Simulation summary

According to harmonic transition-state theory on RPBE//rev-vdW-DF2, the reaction Rh(acac)(cod)* → Rh(acac)* + cod* on Rh(111) precovered with 7.6 O per nm² (1.57 nm² cell, acac: acetylacetonate, cod: 1,5-cyclooctadiene) (remark: the layer rearranges into a higher form than its reference, and a lower one may exist; the layer has a lower arrangement that the search missed; the search may have missed a lower arrangement of the layer; only an estimate, as no saddle converged; may be too fast, as any rise to the separated fragments isn't counted; the reactant is unbound in this method, so this means little) has a log10 of the forward rate constant in s⁻¹ (200 °C) of 2.5, a log10 of the forward rate constant in s⁻¹ (300 °C) of 4.5 and a log10 of the forward rate constant in s⁻¹ (400 °C) of 5.9. At the harmonic transition-state theory on r²SCAN+rVV10//rev-vdW-DF2 level, Ru(C2H5)Cp(CO)2* → Ru(CH3CH)Cp(CO)2* + H* on Ru(0001) precovered with 7.5 CO per nm² (1.59 nm² cell) (remark: the same calculation in rev-vdW-DF2 missed its lab check on clean surfaces' barriers; may be too fast, as any rise to the separated fragments isn't counted) shows a log10 of the forward rate constant in s⁻¹ (200 °C) of 10.5, a log10 of the forward rate constant in s⁻¹ (300 °C) of 10.9, a log10 of the forward rate constant in s⁻¹ (400 °C) of 11.2 and a log10 of the reaction probability per collision from the gas (300 °C, if the layer doesn't block it) of 0.0.